Simulation summary

We ran hybrid DFT (HSE06) on trigonal Al2Au3NiZr2 in P3m1 and found that its C33 is 276.2 GPa, its C44 is 62.09 GPa and its Poisson's ratio (Voigt–Reuss–Hill average) is 0.311.
When a neutral nickel antisite on the arsenic site in cubic ZnNiAs in F-43m (24 atoms per supercell) is calculated with WC, the DOS near EF (about ±0.4 eV) is 0.534 states/eV per atom.
When the (10-10) surface of TaW4Mo in P-3m1 (11.7 Å film) is calculated with DFT (r2SCAN), the workfunction is 4.25 eV.
When a germanium dopant on a bismuth site in orthorhombic InBiO3 in Pnma (substitution level 1/8) is calculated with HISS, the calculated largest energy gap near the Fermi level is 2.668 eV, the calculated HOMO-LUMO energy gap ΔEHL is 2.668 eV, the total spin magnetic moment of the cell is 1 Bohr magnetons and the maximum spin magnetic moment on a single atom is 0.174 Bohr magnetons.
When a neutral selenium antisite on the gold site in tetragonal AuLa2LiO2Se2 in P-4m2 (32 atoms per supercell) is calculated with PBE0-1/3, the total spin magnetic moment of the cell is 1 Bohr magnetons and the maximum spin magnetic moment on a single atom is 0.270 Bohr magnetons.
When monoclinic As2Se3 in C2/m is calculated with r2SCAN+D3(BJ), the average interlayer spacing is 6.789 Å.
When SrCaBi6 in P4/mmm is calculated with DFT (r2SCAN) (remark: doubtful), the DOS near EF (about ±0.4 eV) is 0.528 states/eV per atom.
We ran HSE06+D3(BJ) on Rh substituting for Mo in 3R-MoS2 in R3m (7.69% Rh) and found that its calculated largest energy gap near the Fermi level is 0.841 eV, its calculated HOMO-LUMO energy gap ΔEHL is 0.841 eV, its total spin magnetic moment of the cell is 3 Bohr magnetons and its maximum spin magnetic moment on a single atom is 0.552 Bohr magnetons.
When Te substituting for Se in Y4AsP2Se in P2/m (1 in 4) is calculated with DFT (PBEsol), the energy of substitution is 1.21 eV.
We ran DFT (PBEsol) on hexagonal MoMnP2(11-20) surface in P63/mmc (6.4-Å-thick slab) (remark: doubtful) and found that its net magnetization is 0.11 μB/atom.
We ran rMS-RPBEl on the (11-20) surface of Y2PdAs2 in P63mc (8.5 Å film) and found that its ionisation energy is 3.56 eV.
When tetragonal V2ScLuO8 in I-4 is calculated with DFT (r2SCAN), the mixing enthalpy with respect to I41/a ScVO4 and I41/a LuVO4 is 6.097 meV atom⁻¹.
We ran hybrid DFT (HSE06) on monoclinic IrV2Te6(0 1 0) surface in C2/m (4.0-Å-thick slab) (remark: doubtful) and found that its workfunction is 5.12 eV.
We ran r2SCAN+rVV10+SOC on Sr2Cu6As5 in I4/mmm and found that its DOS near EF (about ±0.4 eV) is 0.281 states/eV per atom.
When a neutral manganese vacancy defect in CaIrO3-type MnGeO3 (30-atom cell, chemical potentials of the pure elements) is calculated with r2SCAN-L (remark: not the ground state; doubtful: it includes the strain energy of another functional's geometry), the formation energy E_f is 2.16 eV.
When LiNbO3-type ReLiO3(11-20) surface (7.6-Å-thick slab) is calculated with DFT (r2SCAN), the mean distance to the closest neighbouring atom is 1.857 Å, the slab thickness d between the centres of the outermost atoms is 7.590 Å and the shortest interatomic distance is 1.736 Å.
We ran DFT (LDA) on Ag substituting for Mn in MnFePd3Ni3 in P4mm (1 in 4) and found that its DOS near EF (about ±0.4 eV) is 0.939 states/eV per atom, its DOS spin polarization near EF is -21.25 %, its total spin magnetic moment of the cell is 32.61 Bohr magnetons and its maximum spin magnetic moment on a single atom is 3.501 Bohr magnetons.
When the neutral copper self-interstitial in monoclinic CuRaB2O5 in C2 (27 atoms per supercell) is calculated with DFT (PBEsol), the calculated largest energy gap near the Fermi level is 1.585 eV and the calculated HOMO-LUMO energy gap ΔEHL is 0.000 eV.
We ran vdW-DF-cx on hexagonal Co4LaB in P6/mmm and found that its DOS near EF (about ±0.4 eV) is 1.187 states/eV per atom, its DOS spin polarization near EF is -51.36 % and its maximum spin magnetic moment on a single atom is 1.503 Bohr magnetons.
We ran HSE03 on monoclinic Ni4La2Sb2CN in C2/m and found that its DOS near EF (about ±0.4 eV) is 0.445 states/eV per atom and its mixing enthalpy with respect to Cmcm LaNi2SbN and Cmcm LaNi2SbC is -1.776 meV atom⁻¹.
We ran DFT (r2SCAN) on a molybdenum dopant on an aluminum site in trigonal AlCo2Si2 in P-3m1 (substitution level 1/6) and found that its DOS near EF (about ±0.4 eV) is 0.312 states/eV per atom.
We ran PBE0 on monoclinic SbAsSSe2 in Cm and found that its median photon energy hν for optical transitions is 3.580 eV.
When orthorhombic Cu3AsSe4(1 1 0) surface in Pmn21 (10.1-Å-thick slab) is calculated with DFT (PBEsol), the workfunction is 5.36 eV.
When a neutral cobalt vacancy defect in cubic Co4MnY in F-43m (24-atom cell, chemical potentials of the pure elements) is calculated with MACE-MPA-0 (machine-learned potential), the formation energy E_f is 1.28 eV.